Computed values

Task: estimate the HSE06-D3(BJ)//r2SCAN+rVV10 with a ωB97M-V cluster correction result for the etch step (*O)2Si(OH)2 + H2O(g) + H2O(g) → (*O)Si(OH)3 + *OH + H2O(g) (H2O breaking the Si-O back bond, with a second H2O as the proton's relay; once the site has reacted with 1 H2O) on amorphous SiO₂ surface with 1.4 free OH/nm² (surface Si with pre-reaction bonds to O of 1.61, 1.62, 1.63 and 1.63 Å, of which the 1.63 Å one breaks, lateral cell area 1.45 nm²) (remark: not checked against measurements; a better way to the gas may need less; one patch of a glass that a learned potential made; one site of one small amorphous model; the surface is metastable, as it has a lower form).
Answer: E_des of the gaseous product 0.44 eV